## clean m-HfO$_{2}$(-111), surface Hf atom (bonded to 6 O, and to 2 F of the adsorbate; 1.3 Å below the adsorbate-free surface's top heavy atom) beside the adsorbed product of the step MoF6 → MoF5* + F*, adsorbate coverage of 0.76 per nm²
r²SCAN on r²SCAN+rVV10 geometries results
remark: the product may have lower forms
Bader charge of Hf (ground state): 2.68 e
Bader charge of Hf (with the core hole, counting its charge): 2.84 e